Simulation summary

amorphous InGaO_x (In/Ga = 2/1), Ga atom (bonded to 6 O at 1.94 to 2.11 Å), defect-free, quenched sample 2 by LAK on r2SCAN geometries (remark: such values missed their lab check; a learned potential made the glass) => ⁷¹Ga QCC (C_Q) 17.6 MHz
initially bare Ag(111), after adsorbing 10.4 I per nm², removal of one surface atom as Ag(g), 0.86 nm² cell by RPBE//r2SCAN+rVV10 (remark: not checked against measurements; a rebuilt layer, which a real surface needn't reach; an upper bound) => minimum removal energy over the sites sampled, any ligands coming from the surface 1.87 eV
m-phase HfO$_{2}$ (P21/c) containing scandium at 12.5% and tantalum at 12.5% of all cations, stress-free, one quasi-random Hf24Sc4Ta4O64 cell by LDA (remark: not checked against measurements) => one third of the trace of the optical dielectric tensor 5.13
O-precovered Ru(0001) (0.25 ML, hcp sites, 2×2), surface Ru atom (bonded to H and 9 Ru; 1.2 Å below the adsorbate-free surface's top heavy atom) beside reacted HBr (split into Br (on Ru) and H (on Ru)), coverage 0.99 per nm² by PBEsol ΔSCF on r2SCAN+rVV10 geometries (remark: other products may be lower) => Ru 3d5/2 BE (vs. E$_{F}$, one-point calibration to experiment) 279.49 eV, Ru 3d5/2 BE shift from the substrate signal -0.50 eV
Y-doped 180° (010) domain wall (Y on the Zr site) in the polar orthorhombic Pca2_1 phase of ZrO$_{2}$, with the tetragonal pattern kept and the polar layers in register, charge -1, defect at (0, 0, 0) of the non-polar parent's cell, one defect per 54 Å² of wall, wall moving with oxygen staying in its cation tetrahedron by LDA on r2SCAN+rVV10 geometries (remark: not checked against measurements) => E$_{b}$ of the pristine domain wall (same wall area) 0.174 eV
amorphous InGaZnO4 of low density (5.53 g/cm³), Ga atom (bonded to 4 O; 3.88 Å from the defect) at an O vacancy (charge +2; the missing O was bonded to 1 In and 2 Ga; nearest metals In at 2.1 Å, Ga at 2.6 Å, Ga at 2.6 Å, In at 3.3 Å and Zn at 3.4 Å) by HSE06 on r2SCAN geometries (remark: such values missed their lab check; a learned potential made the glass) => ⁷¹Ga QCC (C_Q) 15.2 MHz
gaseous PH2(SH), name: (sulfanyl)phosphine by ωB97M-V//ωB97X-D3(BJ) => S 3p AO contribution to the ionized MO (vertical ionization) 90 %, H 1s AO contribution to the ionized MO (vertical ionization) 8 %, √⟨r²⟩ of the orbital emptied upon vertical ionization 1.5 Å
Li3Au (Fm-3m), r2SCAN structure by r2SCAN with spin–orbit coupling + Boltzmann transport with a constant mean free path (remark: the same calculation in r2SCAN missed its lab check; the lattice has imaginary phonons at 295 K in one or more functionals; the mean Hall coefficient's sign depends on the scattering that is assumed) => ordinary low-field Hall coefficient R$_{H}$ at 295 K (negative for electrons) 0.426 ×10⁻¹⁰ m³/C
Ge_3≡Ge• + F near the Al$_{2}$O$_{3}$/Ge(001) interface, 0.3 Å into the Ge from interface 1, the upper (001) face of Ge against Al2O3 by HSE06 (remark: one site in one model; includes a wider rearrangement of the stack; the site was built around H, so may be tight; a lower structure may be missing; the passivant also bonds to other atoms; not checked against measurements) => defect passivation energy with chemical potentials set by F$_{2}$ molecules (Fermi energy at Ge midgap, negative if exothermic) -3.10 eV, passivation energy with HF, releasing 1/2 H$_{2}$ (negative if exothermic, Fermi level at Ge midgap) -0.19 eV
t-ZrO$_{2}$:Mn (P42/nmc) with 9.38% Mn on the cation sublattice and 4.69% charge-compensating V_O on the O sublattice, stress-free, one quasi-random Zr29Mn3O61 cell by r2SCAN+rVV10 (remark: an electronic state is unsure) => average Born effective charge of Mn 2.52 e, average Born effective charge of Zr 5.38 e, average Born effective charge of O -2.68 e
an extra In atom in amorphous Si2N2O, Fermi level at mid-gap by DD-PBE0 on r2SCAN geometries (remark: not checked against measurements; a learned potential made the glass) => energetically favoured charge state 1 e
Ta at the Σ3(111)[1$\bar{1}$0] symmetric tilt CTB of fcc Cu, substituting for Cu, 1.51 solute atoms per nm² by LAK + Landauer transport (remark: the same calculation in r2SCAN missed its lab check on pure metals' clean boundaries; the solute hardly binds there; the solute's site lies off the boundary plane; may not be converged) => segregation-induced change in GB specific resistance 0.368 fΩ m², resistance-area product 0.394 fΩ m², average electron reflection coefficient 30.5 %, conductance per area from the Landauer formula 0.7750 ×10¹⁵ S/m²